Calculated properties

[TASK] a C vacancy near the interface of SiO2 on 4H-SiC(11-20), 2.3 Å into the 4H-SiC from interface 1, at a site bonded to 4 Si (remark: one site in one model; involves a charge that breaks a bond of the interface's own; the same calculation in HSE06 missed its lab check): (-1/-2) charge transition level above the VBM of 4H-SiC = 2.89 eV